First-principles data

formula & space group & case & theory & remark & result & measured \\
\hline
bcc Fe & - & - & DFT-LDA & - & magnetic moment 2.19 μB/atom & saturation moment per atom = 2.221 μB (0 K) \\
NaBiHf2O6 & P4/mmm & at 5 GPa & r2SCAN meta-GGA & - & V/N 13.1 A^3/atom & - \\
Ca2TiSnO6 & Pmm2 & - & DFT (PBE) & - & ΔHf -2.60 eV/atom & - \\
PbTiO4 & #65 & ε_biax = +2.4% in the (001) plane, all other strains zero & DFT-LDA & - & electron effective mass 0.26 m_0 & - \\
PtSn & #221 & at the lattice parameters of CoSn & r2SCAN meta-GGA & - & calculated Eg 0.00 eV & unstrained PtSn (B8_1, P63/mmc): band gap = 0 eV (a metal, no gap) \\
TaSe2 & - & sheet & DFT (PBEsol) & - & work function Φ 4.71 eV & - \\
AlB5N4P2 & Cm & - & r2SCAN meta-GGA & - & V/N 11.3 A^3/atom & - \\
ordered Sc0.875In0.125N & #10 & - & SCAN & doubtful: it includes the strain energy of another functional's geometry & ΔHf -1.92 eV/atom & - \\
Hf4AgZnAl6 & C2/m & +1.5% shear strain between [010] and [100] & PBE+rVV10L & - & density of states within about 0.4 eV of the Fermi energy 0.559 states/eV per atom & - \\
Al3As2P & #156 & - & DFT-LDA & - & ΔHf -0.51 eV/atom & - \\
Sr2VNbO6 & #123 & (001) plane strained biaxially by -0.75% & DFT (PBE) & - & magnetic moment 0.18 μB/atom & - \\
Al4PN3 & #215 & - & DFT-LDA & - & estimated Vickers hardness (empirical correlation) 13.62 GPa; longitudinal wave velocity of the polycrystalline aggregate 9.527 km/s; transverse elastic wave velocity in the polycrystal 5.430 km/s; ΘD (elastic) 778.8 K & - \\
SbTaAs2Cl2 & #187 & - & r2SCAN meta-GGA & - & density of states within about 0.2 eV of the Fermi energy 0.488 states/eV per atom & - \\
hcp Ni & #194 & (0001) plane strained biaxially by -1.5% & PET-OMat-S (machine-learned potential) & - & softest optical mode frequency at q = 0 (negative if unstable) 123.6 cm-1 & - \\
MgLa2P2Te & #187 & - & DFT (PBE) & without LO-TO splitting & ω_max(Γ) 485 cm-1 & - \\
Zn7Se2Te5 & #160 & - & DFT (PBE) & - & mh* (harmonic average over directions) 0.205 m_0 & - \\
MgCoAu & #38 & - & SevenNet-0 (machine-learned potential) & - & V/N 15.7 A^3/atom & - \\
B2 MnAu & - & - & DFT (PBE) & - & V/N 16.4 A^3/atom & - \\
AgH4YO4 & #10 & - & vdW-DF2 & doubtful: it includes the strain energy of another functional's geometry & ΔHf -1.61 eV/atom & - \\
ferroelectric orthorhombic HfO2 & - & - & DFT (PBE) & - & bulk elastic modulus 204 GPa & HfO2 (PbCl2 type, Pnma): bulk modulus = 340 GPa \\
CuCoPtNi & Pmmm & - & DFT (PBE) & - & density of states within about 0.2 eV of the Fermi energy 1.263 states/eV per atom; spin polarization near the Fermi level -64.50 %; largest atomic spin magnetic moment 1.862 μ_B & - \\
MnI2 & - & sheet, +2% uniaxial strain along a shortest lattice vector & DFT (PBE) & - & EA 4.06 eV & - \\
InNO3 & #160 & - & DFT (PBEsol) & doubtful & electron effective mass 1.73 m_0 & - \\
BaSrHf2O6 & P4/mmm & - & DFT (PBEsol) & - & ρ 8.000 g cm⁻³; ⟨dNN⟩ 2.233 Å; unit-cell edge length a 5.839 Å; lattice constant c 4.127 Å; mean bond length between the Hf site and its 6 nearest neighbours 2.064 Å & - \\
TaWTe4 & #187 & - & revTPSS & - & density of states within about 0.2 eV of the Fermi energy 0.522 states/eV per atom & - \\
ordered Sn0.125Si0.875C & #8 & - & r2SCAN meta-GGA & doubtful & electron effective mass 0.35 m_0 & - \\
ordered In0.5Ga0.5N & #115 & ε_biax = +1% in the (001) plane, all other strains zero & DFT (PBEsol) & - & ⟨dNN⟩ 2.028 Å; min. N–1NN distance 1.987 Å; largest N–ligand distance in the first coordination shell 2.151 Å & - \\
NaScN2I2 & #127 & - & DFT (PBEsol) & - & ρ 3.415 g cm⁻³; ⟨dNN⟩ 2.271 Å; unit-cell edge length a 8.084 Å; lattice constant c 5.204 Å; mean bond length between the Na site and its 2 nearest neighbours 3.268 Å & - \\
ordered Sc0.75Al0.25N & #166 & - & DFT-LDA & - & V/N 10.2 A^3/atom & - \\
BaSrTi2O6 & P4/mmm & -1.5% uniaxial strain along [001] & DFT (PBE) & - & average transverse strain 0.388 % & - \\
Na4CaCS & #187 & strained +1.5% in shear between [11-20] and [0001] & DFT (PBE) & - & E(ε) − E(0) 0.166 meV/atom; σ_shear 0.122 GPa & - \\
Na3SbO4 & #218 & (111) plane strained biaxially by -1% & PW91 & - & electron effective mass 0.43 m_0 & - \\